DFT results

Ti₂Rh (No. 139) / vdW-DF3-opt1 / average DOS within approximately ±0.4 eV of the Fermi level: 0.634 states/eV per atom
Ta₂MoGe₂Si₄ (No. 5), neutral silicon-site vacancy (next to 2 Ge, 3 Mo, 3 Si and 2 Ta), supercell size: 27 atoms / LAK / average DOS within approximately ±0.4 eV of the Fermi level: 0.304 states/eV per atom
NiSi (No. 59) / LDA / average DOS within approximately ±0.4 eV of the Fermi level: 0.276 states/eV per atom
Pt₃TeSSe₄ (No. 156) / HSEsol / average DOS within approximately ±0.4 eV of the Fermi level: 0.161 states/eV per atom
Ti₂WNb₂C₅ (No. 160), tin-for-niobium substitution (site 2 of 2), 1/8 substitution / HSE06 (remark: doubtful: the cells may differ in a second way, such as a distortion that only some of them made, so their differences needn't come from the stated change) / average DOS within approximately ±0.4 eV of the Fermi level: 0.234 states/eV per atom
CrIr8 (I4/mmm) / HSE06 / average DOS within approximately ±0.4 eV of the Fermi level: 0.681 states/eV per atom
AuCu3Zn4 (P4/mmm), In substituting for Zn, 1 in 16 / r2SCAN / average DOS within approximately ±0.4 eV of the Fermi level: 0.234 states/eV per atom
Mg₂LaZn₃ (No. 191), mercury-for-zinc substitution, 1/18 substitution / HSE12 / average DOS within approximately ±0.4 eV of the Fermi level: 0.327 states/eV per atom
La₃Rh₉P₂ (No. 164), neutral lanthanum-site vacancy (site 2 of 2), supercell size: 28 atoms / PBEsol / average DOS within approximately ±0.4 eV of the Fermi level: 0.785 states/eV per atom
Hf₃TiBi₄ (No. 59) / r²SCAN+D3(BJ) / average DOS within approximately ±0.4 eV of the Fermi level: 0.720 states/eV per atom
OsOCl₂ (No. 71), nitrogen-for-oxygen substitution, 1/9 substitution / LDA / average DOS within approximately ±0.4 eV of the Fermi level: 0.226 states/eV per atom
Mg₂Co₃Ga (No. 166), iron-for-cobalt substitution, 1/12 substitution / r2SCAN / average DOS within approximately ±0.4 eV of the Fermi level: 0.458 states/eV per atom / spin polarization around the Fermi energy: -29.89 % / net spin magnetization integrated over the cell: 17.77 μB / highest spin moment of any atom: 2.632 μB
Rh2Pt (P-3m1), Ag substituting for Pt, 1 in 9 / HSE06 / average DOS within approximately ±0.4 eV of the Fermi level: 0.998 states/eV per atom
ScAgZnAl (F-43m), Ga substituting for Al, 1 in 8 / r²SCAN+D3(BJ) / average DOS within approximately ±0.4 eV of the Fermi level: 0.294 states/eV per atom
Hf₂Nb₂In (No. 139) / MS-PBEl / average DOS within approximately ±0.4 eV of the Fermi level: 0.880 states/eV per atom
Hf₅TiC₂N₄ (No. 12) / LDA / average DOS within approximately ±0.4 eV of the Fermi level: 0.285 states/eV per atom
Nb₄Mo₃Cr (No. 123), zirconium-for-niobium substitution (8-fold site), 1/16 substitution / PBEsol / average DOS within approximately ±0.4 eV of the Fermi level: 0.827 states/eV per atom
Rh₂PtSn (No. 123), neutral tin-site vacancy, supercell size: 32 atoms / rev-vdW-DF2 / average DOS within approximately ±0.4 eV of the Fermi level: 0.975 states/eV per atom
VMoC (No. 29), sulfur-for-carbon substitution, 1/8 substitution / r²SCAN+SOC / average DOS within approximately ±0.4 eV of the Fermi level: 0.595 states/eV per atom
La₂Au₃GaAl₄ (No. 115), tin-for-aluminum substitution (site 2 of 3), dopant: Sn, 25% / PBEsol / average DOS within approximately ±0.4 eV of the Fermi level: 0.369 states/eV per atom
MgSnIn₄S₈ (No. 160), lead-for-indium substitution (6-fold site), 1/8 substitution / r2SCAN / average DOS within approximately ±0.4 eV of the Fermi level: 0.137 states/eV per atom
Y₅AgZn₂ (No. 69), calcium-for-yttrium substitution (15-fold site), 1/20 substitution / HSE06 / average DOS within approximately ±0.4 eV of the Fermi level: 0.824 states/eV per atom
LaSn₂Sb (No. 123), arsenic-for-antimony substitution, 1/8 substitution / PBEsol / average DOS within approximately ±0.4 eV of the Fermi level: 0.596 states/eV per atom
L12 AuCu3 (Pm-3m), Li substituting for Cu, 1 in 24 / r²SCAN+rVV10 / average DOS within approximately ±0.4 eV of the Fermi level: 0.283 states/eV per atom
MoAl₅ (No. 167) / MS-PBEl / average DOS within approximately ±0.4 eV of the Fermi level: 0.253 states/eV per atom
Ti₂Pd₂Au₂InAl (No. 115), neutral antisite indium on the aluminum sublattice, supercell size: 32 atoms / HSE06 / average DOS within approximately ±0.4 eV of the Fermi level: 0.424 states/eV per atom
FePtCu2 (P4mm), neutral Pt vacancy, 32-atom cell / r2SCAN / average DOS within approximately ±0.4 eV of the Fermi level: 0.568 states/eV per atom / spin polarization around the Fermi energy: -45.88 % / net spin magnetization integrated over the cell: 26.81 μB / highest spin moment of any atom: 3.208 μB
MnFeSi₂ (No. 123) / HSE06 (remark: doubtful: a missing or small moment may come from starting with too little spin, or none) / average DOS within approximately ±0.4 eV of the Fermi level: 0.533 states/eV per atom
Sc₃Sb₂S (No. 164), neutral antimony-site vacancy, supercell size: 24 atoms / PBEsol / average DOS within approximately ±0.4 eV of the Fermi level: 0.465 states/eV per atom
Mg₂Ga (No. 159), silicon-for-gallium substitution (9-fold site), 1/18 substitution / mBEEF (remark: doubtful: the cells may differ in a second way, such as a distortion that only some of them made, so their differences needn't come from the stated change) / average DOS within approximately ±0.4 eV of the Fermi level: 0.324 states/eV per atom
InAu₅Sb₂ (No. 11), lead-for-indium substitution, 1/4 substitution / SOGGA / average DOS within approximately ±0.4 eV of the Fermi level: 0.369 states/eV per atom
Sn₃Ge₃Si (No. 1), neutral antisite germanium on the tin sublattice (site 1 of 6), supercell size: 42 atoms / LDA (remark: doubtful) / average DOS within approximately ±0.4 eV of the Fermi level: 0.098 states/eV per atom